Formula & Symmetry & System & Theory & Remark & Result \\
\hline
O interstitial in 3:2:1 (In:Ga:Zn) amorphous In-Ga-Zn oxide & - & site relaxing to a peroxide at q = 0, d(O–In) = 2.12, 2.18 Å on the first O and 2.19, 2.25 Å on the second, EF = E_CBM, μ_O = ½E(O2) & HISS & a learned potential made the glass; not checked against measurements, and a related check on crystals missed; one site in one model & formation energy (charge 0) 0.49 eV; formation energy (charge -2) -1.59 eV \\
WC & P-6m2 & WC-type structure, in tension along [2-1-10], other stresses relaxed & RPBE & not checked against measurements & engineering tensile strain at the peak stress 25 % \\